With r²SCAN, we obtain for Nd2O2Te [#139] an electron band mass of 3.30 m₀.

With r²SCAN, we obtain for CrBON [Pmc21] an electron band mass of 3.50 m₀.

Calculations on CuP4Se3Cl [P21/c] with r2SCAN+rVV10 yield an electron band mass of 3.90 m₀.

Calculations on ZnV2O6 [C2/c] with r²SCAN yield an electron band mass of 3.20 m₀.

Calculations on Rb3LaTb2Se6 [C2/m] with r2SCAN+rVV10 yield an electron band mass of 0.57 m₀.

With r2SCAN+rVV10, we obtain for Rb2CaEuSb2 [#115] an electron band mass of 0.78 m₀.

With r²SCAN, we obtain for Rb3LaNp2O9 [P-3m1] an electron band mass of 6.20 m₀.

Calculations on C4H10TeS2Br4 [P1] with r2SCAN+rVV10 yield an electron band mass of 3.40 m₀.

Calculations on BaEr2CuO5 [#62] with r²SCAN yield an electron band mass of 13.00 m₀.

Calculations on CaGe2O5 [#2] with r²SCAN yield an electron band mass of 0.37 m₀.

Calculations on Tl2SrSnCl6 [#146] with r2SCAN+rVV10 yield an electron band mass of 1.40 m₀.

With r2SCAN+rVV10, we obtain for Ba2CaCl6 [#71] an electron band mass of 1.30 m₀.

With r2SCAN+rVV10, we obtain for Cm2Cl3 [#12] an electron band mass of 10.00 m₀.

Calculations on Ca2IClF2 [#99] with r2SCAN+rVV10 yield an electron band mass of 0.71 m₀.

Calculations on BaPdTe [#187] with r2SCAN+rVV10 yield an electron band mass of 0.56 m₀.

Calculations on Ca2MgCrN4 [#31] with r²SCAN yield an electron band mass of 3.70 m₀.